Computed values

1. MoOCl₄(ads) → MoCl₄(ads) + O(ads) on Mo(321) at a NH precoverage of 10.8 nm⁻², periodic surface cell of 1.11 square nanometres: rev-vdW-DF2 (remark: this method missed its lab check on clean surfaces' barriers; the layer rearranges into a higher form than its reference, and a lower one may exist; a pose with a barely broken bond is lower; an adsorbed state may be short-lived; only an estimate, as no saddle converged) activation barrier relative to the adsorbed reactant 0.66 eV
2. CH3NCH2 adsorbed on Al-terminated D023-ZrAl3(110): optB88-vdW//rev-vdW-DF2 (remark: the same calculation in rev-vdW-DF2 missed its lab check) adsorption energy E_ads (negative = bound) -1.64 eV, formation energy taking CH₄(g), NH₃(g) and H₂(g) as reference states 1.41 eV
3. diamond (carbon), O_C–V_C complex, total spin moment of 1 μB in the +1 charge state and 2 μB in the 0 charge state: DD-r2SCAN (remark: may be a broken-symmetry spin state) charge-state transition level (+/0) referenced to the VBM 1.91 eV, charge-state transition level (+/0) under the CBM 3.68 eV
4. Sb₂Te₃ (diantimony tritelluride) (space group R3̄m, #166), tetradymite structure, uniaxial tension along [0001], other stresses relaxed: r2SCAN+rVV10 lateral strain ε_lat normal to the plane containing the load axis and [21̄1̄0] at 12.5% longitudinal tensile strain -1.0 %, lateral strain ε_lat normal to the plane containing the load axis and [21̄1̄0] at 15% longitudinal tensile strain -1.0 %
5. the reaction TiCpCl3* → TiCl3* + (Cp)* on Si/Ti-terminated Ti5Si3(0001): optB88-vdW//rev-vdW-DF2 (remark: the same calculation in rev-vdW-DF2 missed its lab check; the program warned about an electronic state; it probably has a faster way to split; the saddle is mainly another motion than the bond's breaking) activation barrier relative to the adsorbed reactant 1.30 eV, saddle-point energy with respect to the gaseous reactant -1.29 eV
6. scission of the Ge–O linkage in Ge(GeH₃)₂(OH)–OGeH₃ (cluster representing the native oxide on Ge) by H₃PO₄ in water, with 3 extra explicit water molecules and 1 M etchant, via an associative route: r2SCAN-D4/SMD//B3LYP-D4 (remark: this method missed its lab check) maximum Gibbs energy rise from the reactants or any minimum to a later transition state at 25 °C 40.1 kJ mol⁻¹, log10 k (Eyring, per bond, k in s⁻¹, 25 °C, 1 M etchant) 5.8
7. Si-Si bond oxidation in an aqueous medium with HO₂⁻ as the oxidant (silicon represented by a SiH₂(OH)-SiF₃ cluster), 3 additional explicit water molecules, 1 M etchant, stepwise oxidation, alternative to the lowest pathway found: r2SCAN-D4/SMD//B3LYP-D4 (remark: this method missed its lab check) maximum Gibbs energy rise from the reactants or any minimum to a later transition state at 25 °C 50.4 kJ mol⁻¹
8. 3C-SiC (space group F-43m) doped with 1.5×10²¹ cm⁻³ Se occupying 3.12% of the Si sites, non-SOC calculation, ordered array of charge-neutral dopants, undoped r2SCAN cell parameters, dopant point group -43m: TASK on r2SCAN geometries (remark: not checked against measurements; another form is close in energy, and other methods may prefer it) shift of the valence band maximum on doping, referenced to the host atomic cores -0.100 eV, remaining spectral weight at the top of the valence band 99 %, atom-projected weight of Se at the valence band edge EV 0.5 %, CBM energy of the doped crystal relative to the pristine CBM, after alignment at the host cores -0.223 eV, CBM spectral weight 97 %, atom-projected weight of Se at the conduction band edge EC 8.7 %
9. h-boron nitride, N_B–V_B complex, at the measured lattice, charge -2, spin 1/2, about C1 symmetry, nucleus: N with 3 N at 1.29 to 1.42 Å, part of the defect and with the most spin: DD-PBE0 on HSE06 geometries isotropic hyperfine parameter A_iso of ¹⁴N 33.5 MHz, axial part b of the ¹⁴N hyperfine interaction (A∥ = a_iso + 2b) 26.5 MHz, ¹⁴N quadrupole coupling constant e²qQ/h -6.05 MHz, Voronoi atomic spin population ρ 0.387 electrons
10. TiN (space group Fm-3m), in shear on (111) along [1-10], other stresses relaxed: RPBE (remark: the same calculation in r2SCAN missed its lab check; in r2SCAN an instability sets in before the peak) theoretical shear strength at the first true-stress peak 29.1 GPa
11. (101̄0) surface of LaCl₃, ligand transfer Cl* + Sn(acac)2 → acac* + SnCl(acac), which hands acac to a top La atom (originally bonded to 8 Cl), in-plane supercell area: 1.96 nm2: ωB97M-V//r2SCAN+rVV10 (remark: not checked against measurements) E_ads of the reactant prior to reaction (more negative = stronger binding) -1.39 eV, net reaction energy including product desorption, relative to the separated reactants -0.77 eV, ΔE_rxn (separated reactants → adsorbed products, before desorption) -1.64 eV, desorption energy of the volatile product 0.87 eV
12. Ga–O bond scission in Ga(OH)₂(H₂O)–OZn(OH)(H₂O)₂ (cluster model of In-, Ga-, Zn- or Sn-based oxides like IGZO or ITO) by H₃PO₄ in water, microsolvated by 3 additional H2O, etchant at 1 M, associative route (new group binds the metal first), not the lowest identified: r2SCAN-D4/SMD//B3LYP-D4 (remark: this method missed its lab check; the metal has fewer neighbors than in many solids, so may react far more easily than its film; the metal may hold too few waters; ωB97M-V's barriers on metals are below measured ones; forms with a further bridge, which can be much lower, were left out) maximum Gibbs energy rise from the reactants or any minimum to a later transition state at 25 °C 41.3 kJ mol⁻¹
13. amorphous In-Zn oxide (In:Zn = 5:1), O atom (neighbours In at 2.14 Å (which has 5 O), In at 2.18 Å (6 O), In at 2.18 Å (6 O), In at 2.37 Å (6 O); 3.35 Å from the defect) at an O vacancy (charge +2; the missing O was bonded to 2 In and 1 Zn; nearest metals Zn at 2.1 Å, In at 2.5 Å, In at 2.5 Å, Zn at 2.6 Å and In at 3.4 Å): HSE06 on r2SCAN geometries (remark: such values missed their lab check; a learned potential made the glass) ¹⁷O quadrupole coupling constant (C_Q) -1.63 MHz, quadrupole asymmetry parameter η 0.24
14. amorphous In-Ga oxide (In:Ga = 2:1), H atom (of a hydroxyl; nearest O at 0.967 and 2.19 Å; its O has In at 2.15 Å (which has 5 O), In at 2.30 Å (7 O), In at 2.56 Å (7 O)) at interstitial H (charge -1; as a hydroxyl; nearest metals In at 2.6 Å, In at 2.6 Å, Ga at 2.8 Å, Ga at 2.9 Å and In at 2.9 Å): HSE06 on r2SCAN geometries (remark: such values missed their lab check, which had only other elements; a learned potential made the glass; it may ionize in a larger cell; metals trap two of the electrons, and in HSE06 such forms are almost never as stable as charge +1; includes a lasting rearrangement of the glass) ²H QCC (C_Q) 0.296 MHz, quadrupole asymmetry parameter η 0.04
15. uncovered (111) face of iridium, band of the symmetric Ir-Si stretch of SiH bonded to three Ir (mixed with the bend of IrH bonded to 9 Ir and Si; 2 modes per cell) at the reacting site after the step SiH2Cl* → SiH2* + Cl* (earlier: SiH2Cl2 dissociates at its bond to Cl), slab model with a cell area of 1.0 nm²: GGA-PBEsol (remark: one H had left the Si atom beforehand, which the equation doesn't show; the product may have lower forms) mean length of the bonds involved in the stretch 2.321 Å
16. zinc-blende indium monophosphide (space group F4̄3m, #216), Be_In–O_P complex, charge state +2: r²SCAN (remark: such values missed their lab check, which had only other elements; one k-point can split like atoms by about 0.3 eV) initial-state chemical shift of the phosphorus 2p binding energy for one atom 4.4 Å from the centre of the defect, referenced to the perfect lattice 0.61 eV, In 3d binding-energy shift from the defect-free crystal in the initial-state approximation (average of 2 atoms 4.5 Å from the defect center) 0.33 eV, initial-state chemical shift of the indium 3d binding energy for one atom 4.6 Å from the centre of the defect, referenced to the perfect lattice 0.26 eV, In 3d binding-energy shift from the defect-free crystal in the initial-state approximation (average of 2 atoms 4.8 Å from the defect center) 0.25 eV, P 2p binding-energy shift from the defect-free crystal in the initial-state approximation (average of 2 atoms 5.8 Å from the defect center) 0.64 eV, initial-state chemical shift of the phosphorus 2p binding energy for one atom 5.9 Å from the centre of the defect, referenced to the perfect lattice 0.64 eV
17. Ge–O bond cleavage in Ge(OH)₃-OGe(OH)₃ (a cluster model of GeO₂) by HF in aqueous solution, A-type (associative) path, +1 explicit H2O, 1 M etchant: ωB97M-V/C-PCM//B3LYP-D4 (remark: this method missed its lab check; the change with temperature is unreliable) log10 k (Eyring, per bond, k in s⁻¹, 80 °C, 1 M etchant) 5.7
18. amorphous InGaZnO₄ cooled from the melt at 3 K/ps, Ga atom (bonded to 4 O; 2.26 Å from the defect) at an O vacancy holding two H (charge +2; as one H on metal and a hydroxyl; the missing O was bonded to 2 In and 2 Zn; nearest metals In at 2.1 Å, In at 2.1 Å, Zn at 2.2 Å, Zn at 2.5 Å and Ga at 3.4 Å): r²SCAN (remark: such values missed their lab check; a learned potential made the glass) NQCC C_Q for Ga-71 21.3 MHz, quadrupole asymmetry parameter η 0.66
19. reactant complex of the gas-phase ligand exchange CoCl2 + SiH3N(CH3)2 → Co(N(CH3)2)Cl + SiH3Cl, spin-3/2 state: ωB97M-V//ωB97X-D3(BJ) (remark: not checked against measurements) enthalpy relative to the separated reactants at 298 K -114.1 kJ mol⁻¹
20. W (wolfram) (space group Im3̄m, #229), migration of the Ni_W–V_W pair, path: the lowest for long-range travel: GGA-PBEsol E_mig 1.59 eV
21. α-cristobalite SiO2(101) with 4.9 single silanols per nm², Ru atom (in HORu; bonded to O, and to 2 O of the surface) of the adsorbed product of the step O-Ru(EtCp)* + H2O + H2O → O-Ru(OH)* + EtCpH + H2O (earlier: Ru(EtCp)(dmpd) binds at O-H and loses dmpd as Hdmpd; dmpd = 2,4-dimethylpentadienyl), coverage 0.61 per nm²: r2SCAN ΔSCF on r2SCAN+rVV10 geometries (remark: not checked against measurements; the product may have lower forms; about the mean of a spin-split line; functionals disagree widely; less sure for a transition metal in a compound) initial-state part of the Ru 3d5/2 shift (relative to Ru bonded to 10 C in gaseous Ru(EtCp)(dmpd)) 2.72 eV
22. diamond cubic elemental silicon (space group Fd3̄m, #227), S_Si–Nᵢ complex, minimum-energy configuration at every charge state: HSE (remark: a charge isn't stable at this strain) change in defect formation energy at -2% biaxial strain in the (001) plane, most favorable orientation, charge state 0 -91 meV, change in defect formation energy at +2% biaxial strain in the (001) plane, most favorable orientation, charge state 0 -332 meV, ΔE_form (+1% strain, uniaxial stress ∥ [110], q = 0, most stable orientation) -116 meV
23. Ga monomer on Pd(111): r2SCAN+rVV10 (remark: this method missed its lab check on barriers; the slab's magnetism may be an artefact) adatom migration barrier for hopping in the most favorable direction 0.177 eV
24. diamond-cubic germanium (space group Fd3̄m, #227), Mnᵢ, at the measured lattice, charge +1, spin 2, about C3v symmetry, nucleus: Ge with 4 Ge at 2.45 Å, 4.91 Å from the atom with the most spin: DD-PBE0 on HSE06 geometries Voronoi atomic spin population ρ 0.003 electrons